{"compound": "EuSe2", "space_group": "Immm", "method": "r²SCAN", "DOS within ~0.2 eV of E_F [states/eV per atom]": 0.849, "spin polarization near E_F [%]": 94.32, "maximum local spin moment [μB]": 6.241, "energy difference ΔE with respect to the P4/nmm phase [meV atom⁻¹]": 75.28}
{"compound": "W5Zr4Ta", "space_group": "P4/mmm", "method": "LAK", "DOS within ~0.2 eV of E_F [states/eV per atom]": 1.310}
{"compound": "V2Cr2Al5", "space_group": "Immm", "system": "-1% biaxial strain in the (001) plane", "method": "LDA", "DOS within ~0.2 eV of E_F [states/eV per atom]": 1.039, "maximum local spin moment [μB]": 0.000}
{"compound": "RhLiZnGa", "space_group": "Pm", "system": "+1.5% uniaxial strain along [001]", "method": "GGA-PBEsol", "DOS within ~0.2 eV of E_F [states/eV per atom]": 0.284, "energy difference ΔE with respect to the unstrained lattice [meV atom⁻¹]": 1.162, "stress along the uniaxial loading direction (positive for tension) [GPa]": 2.011}
{"compound": "Cd2Zn4NiTi", "space_group": "P4/mmm", "system": "fixed MnNiZn4Cd2 cell", "method": "WC", "DOS within ~0.2 eV of E_F [states/eV per atom]": 0.377}
{"compound": "Hg2ZrSb", "space_group": "I-4m2", "system": "biaxially strained by -2.4% in the (001) plane, cell otherwise fixed", "method": "HSE", "DOS within ~0.2 eV of E_F [states/eV per atom]": 0.343, "average Fermi velocity [10⁵ m/s]": 6.199, "energy difference ΔE with respect to the unstrained lattice [meV atom⁻¹]": 19.28, "mean in-plane stress (negative in compression) [GPa]": -6.035}
{"compound": "AlPbPt6", "space_group": "P4/mmm", "method": "r2SCAN-L", "DOS within ~0.2 eV of E_F [states/eV per atom]": 0.570}
{"compound": "Cu3Ni2Co2", "space_group": "Imm2", "system": "uniaxial strain ε = -1% along [001]", "method": "r²SCAN", "DOS within ~0.2 eV of E_F [states/eV per atom]": 0.730, "spin polarization near E_F [%]": -59.80, "maximum local spin moment [μB]": 2.002, "energy difference ΔE with respect to the unstrained lattice [meV atom⁻¹]": 0.842, "stress along the uniaxial loading direction (positive for tension) [GPa]": -2.643}
{"compound": "TiK2N2", "space_group": "P-3m1", "system": "(0001) biaxial strain, ε = -2.4%", "method": "r2SCAN+rVV10", "DOS within ~0.2 eV of E_F [states/eV per atom]": 0.415, "energy difference ΔE with respect to the unstrained lattice [meV atom⁻¹]": 13.19, "mean in-plane stress (negative in compression) [GPa]": -5.030}
{"compound": "SnTe2", "space_group": "P63mc", "method": "mBEEF", "remark": "doubtful", "DOS within ~0.2 eV of E_F [states/eV per atom]": 0.347}
{"compound": "NiCo3", "space_group": "I4/mmm", "system": "uniaxial strain ε = +2% along [110]", "method": "LDA", "DOS within ~0.2 eV of E_F [states/eV per atom]": 1.111, "spin polarization near E_F [%]": -68.61, "maximum local spin moment [μB]": 1.609}
{"compound": "Ti5Se4", "space_group": "I4/m", "method": "GGA-PBEsol", "DOS within ~0.2 eV of E_F [states/eV per atom]": 0.720, "isotropic shear modulus μ (Hill approximation) [GPa]": 52.30, "Hill-averaged Young's modulus [GPa]": 132.3, "elastic stiffness c11 [GPa]": 146.2, "elastic stiffness c12 [GPa]": 78.75, "elastic stiffness c13 [GPa]": 55.69}